Crystal; System; Functional; Remark; ΔE‡ relative to the adsorbed reactants [eV]; Transition-state energy relative to the separated reactants [eV]; Reverse activation barrier E_a,r with respect to the adsorbed products [eV]; Overall barrier height including desorption, max(E_j − E_i) over all states i and later states j [eV]
α-cristobalite SiO2(101) surface with 4.9 single silanol groups/nm²; "reaction O-SiH2(NEt2)* + H2 → O-SiH3* + HNEt2 (co-reactant's ligand exchange; following O-H* + SiH2(NEt2)2 → O-SiH2(NEt2)* + HNEt2; the grafted Si is bonded to one O of the surface), 1.63 nm² cell"; RPBE//r2SCAN+rVV10; "r2SCAN+rVV10 missed its lab check on barriers; a lower path may exist"; 1.86; 1.96; 1.41; 1.96